First-principles data

Sc at the fcc Ir Σ5 (210)[001] symmetric tilt GB, one solute atom per 0.83 nm²
functional: PBEsol
remark: only its sign in r2SCAN was checked against measurements; the fracture surfaces are metastable
Rice-Wang change in the work of separation per solute atom (negative if embrittling) (solute at its most stable site on either fracture surface): -0.79 eV

gaseous Ga(PH3), name: (phosphine)gallium
functional: CCSD(T)//ωB97X-D3(BJ)
remark: not checked against measurements
vertical ionization energy: 5.48 eV
adiabatic ionization energy: 5.35 eV
vertical electron affinity: 0.21 eV
adiabatic electron affinity: 0.33 eV
anion vertical detachment energy: 0.39 eV

SiH2I* on Mo(110)
functional: r²SCAN+rVV10//rev-vdW-DF2
remark: the same calculation in rev-vdW-DF2 missed its lab check; some starts fell apart, so it may be short-lived
formation energy (against SiH4(g), HI(g) and H2(g)): -3.26 eV

Mo at the Σ5 (310)[001] symmetric tilt grain boundary in fcc Rh, substituting for Rh, 1.09 solute atoms per nm²
functional: LAK + Landauer transport
remark: the same calculation in r2SCAN missed its lab check on pure metals' clean boundaries; may not be converged
specific resistance added to the clean boundary's: 0.032 fΩ m²
specific resistance: 0.535 fΩ m²
mean electron reflection probability: 56.0 %
Landauer conductance per area: 1.048 ×10¹⁵ S/m²

LuGe2 (space group Cmcm)
functional: TASK
remark: not checked against measurements
ballistic conductance per area (across the (111) plane): 0.644 ×10¹⁵ S/m²
ballistic conductance per area (mean over all planes): 0.587 ×10¹⁵ S/m²

clean MgO(100) slab, C atom (bonded to 2 H, N and C; one of 4 alike) of intact adsorbed Zr(NEtMe)4, coverage 0.71 per nm²
functional: PBEsol ΔSCF on r²SCAN+rVV10 geometries
remark: not checked against measurements
core-level C 1s binding-energy shift (relative to C bonded to 2 H, N and C in gaseous Zr(NEtMe)4): -0.69 eV

gaseous ZrCl3(NHtBu)⁻, doublet, anion of: (tert-butylamido)trichlorozirconium
functional: ωB97X-D3(BJ)
zero-point energy: 3.829 eV

monoclinic HfO2 (space group P21/c), Os on Hf's site, net spin 2 μB at charge +2 and 3 μB at charge +1
functional: HSE06
remark: a lower electronic state was found; such values missed their lab check
emission width at 0 K (electron capture at charge +2): 0.57 eV

transition state of the gas-phase ligand exchange Ru(Me-amd)2(CO)2 + BH3 → RuH(Me-amd)(CO)2 + BH2N(C(CH3)(NCH3))(CH3), singlet path, step 2 of 2; Me-amd: N,N'-dimethylacetamidinate
functional: ωB97X-D3(BJ)
magnitude of the imaginary frequency: 316 cm-1
total Hirshfeld charge on the first reactant's atoms: 0.12 e

a-In–Ga–Zn–O with cation ratio In:Ga:Zn = 1:2:1, O atom (neighbours Ga at 2.00 Å (which has 5 O), Zn at 2.09 Å (4 O), Ga at 2.10 Å (5 O), In at 2.10 Å (5 O)), defect-free, quenched sample 1, 1 eV broadening, energy scale calibrated to ZnO's measured peak
functional: r²SCAN with half a core hole
remark: such values missed their lab check; a learned potential made the glass
onset of the O K-edge absorption (where the cross-section reaches 0.25 Mb): 531.64 eV
centroid of the O K-edge absorption (over 528 to 548 eV): 538.92 eV
peak energy of the O K-edge absorption (1st of 2 peaks): 534.2 eV
peak energy of the O K-edge absorption (2nd of 2 peaks): 540.9 eV

SiH3Cl* → SiH2Cl* + H* on F-precovered, Si-terminated tetragonal MoSi2(112) (14.5 F/nm²), 1.24 nm² cell
functional: harmonic transition-state theory on r²SCAN+rVV10//rev-vdW-DF2
remark: the same calculation in rev-vdW-DF2 missed its lab check on clean surfaces' barriers; the surface itself rearranges; the layer rearranges into a higher form than its reference, and a lower one may exist; the layer has a lower arrangement that the search missed; may include a further rebuilding of the surface
log10 of the backward rate constant in s⁻¹ (300 °C, per site at unit coverages): -0.2

TiN (100), bare, reaction SiPh(OMe)3 → SiPh(OMe)2* + OMe* (SiPh(OMe)3 = trimethoxy(phenyl)silane), 1.16 nm² cell
functional: r²SCAN+rVV10
remark: not checked against measurements
reaction energy (from the separated reactants to the adsorbed products): -1.95 eV

rutile phase of TiO2, (110) film clamped to the lattice of WO2, space group Imma, the ideal rutile cell's axes a ≤ b
functional: PBEsol
remark: the same calculation in r2SCAN+rVV10 missed its lab check; r2SCAN+rVV10 missed a lab check of how strain shifts anatase's soft mode; undoped rutile TiO2 comes out much too soft
soft-mode frequency along a: 174 cm-1
soft-mode frequency along b: 174 cm-1
soft-mode frequency along c: 104 cm-1
soft-mode share of the ionic permittivity along a: 0.64
soft-mode share of the ionic permittivity along b: 0.64
soft-mode share of the ionic permittivity along c: 0.10

a-In–Ga–Zn–O with cation ratio In:Ga:Zn = 3:1:2, O atom (bonded to 1 In and 2 Zn at 1.92 to 2.12 Å), defect-free, quenched sample 3
functional: HSE06 on r²SCAN geometries
remark: such values missed their lab check; a learned potential made the glass
quadrupole coupling C_Q of ¹⁷O: 2.80 MHz

N-doped amorphous In-Ga-O (one N_O, In:Ga = 1:5), charge 0, with N bonded to Ga at 1.92 Å, Ga at 1.98 Å, In at 2.18 Å
functional: r2SCAN
remark: a learned potential made the glass
Bader charge of that N: -1.14 e

GaPtZr (space group P-62m, No. 189), r2SCAN structure
functional: HSE06
ballistic conductance per area (across the (0001) plane): 0.528 ×10¹⁵ S/m²
ballistic conductance per area (across the (10-10) plane): 0.0576 ×10¹⁵ S/m²
ballistic conductance per area (across the (11-20) plane): 0.0573 ×10¹⁵ S/m²
ballistic conductance per area (across the (10-11) plane): 0.456 ×10¹⁵ S/m²

the gas-phase dissociation IrFCl2 → IrFCl + Cl
functional: PBE0-D3(BJ)//ωB97X-D3(BJ)
remark: not checked against measurements
bond dissociation energy at 0 K: 2.62 eV

gas-phase reaction SiH3(StBu) → SiH2 + tBuSH
functional: PBE0-D3(BJ)
remark: not checked against measurements; the saddle lies below the separated products
activation enthalpy at 298 K (one step): 239.8 kJ/mol
activation entropy at 298 K and 1 bar (one step): 3 J/(mol K)

rutile TiO2 with 1 Ge for Ti in 8 formula units, (110) film clamped to the lattice of MoO2, space group Cm
functional: r²SCAN+rVV10
remark: not checked against measurements; for one orientation of the dopants
mean bond length of Ti: 1.919 Å
shortest bond of Ti: 1.811 Å
effective coordination number of Ti: 5.5
largest displacement of Ti from its ideal site: 0.28 Å
mean bond length of Ge: 1.855 Å
shortest bond of Ge: 1.845 Å

wz-AlN:In,Lu with 4.17% In and 4.17% Lu as percentages of all cation sites, stress-free, one quasi-random Al44In2Lu2N48 cell
functional: HSE06
static permittivity perpendicular to c (at fixed strain): 8.08
static permittivity along c (at fixed strain): 9.66

gas-phase ion-pair formation e⁻ + Ti(OMe)2 → Ti(OMe)⁺ + OCH3⁻ + e⁻
functional: B2GP-PLYP-D3(BJ)//ωB97X-D3(BJ)
remark: not checked against measurements
thermochemical threshold energy at 0 K: 9.60 eV

C (space group Fd-3m), interstitial Mg, in the lowest form on its migration path
functional: HSE06
remark: the same calculation in r2SCAN missed its lab check
relaxation volume (charge +2, Fermi level at the valence band top): 14.0 Å³
relaxation volume (charge +2, Fermi level at the conduction band bottom): 15.7 Å³

SiOCH, modeled as methylated amorphous SiO2 with 2.8 Si-CH3 and 1.4 OH per nm², reaction iPrOH → OiPr* + H* (by O-H scission, opening one of the surface's Si-O bonds; iPrOH = isopropanol), 1.45 nm² cell, gas at 10 Pa
functional: transition-state theory on rev-vdW-DF2//r²SCAN+rVV10
remark: this method missed its lab check on sticking probabilities; one patch of a glass that a learned potential made; the slab may have a lower form; with estimated vibrations
log10 of the rate constant of the reaction from the adsorbed state in s⁻¹ (250 °C): -1.5

gas-phase formation of CuI and SiH2ClI from CuCl and SiH2I2 via ligand exchange
functional: ωB97X-D3(BJ)
Cu-I distance (new bond in the first product): 2.37 Å
Cu-I Mayer bond order (new bond in the first product): 1.04
Hirshfeld charge on the Cu in the first product: 0.36 e
Si-Cl distance (new bond in the second product): 2.04 Å
Si-Cl Mayer bond order (new bond in the second product): 1.18
Hirshfeld charge on the Si in the second product: 0.30 e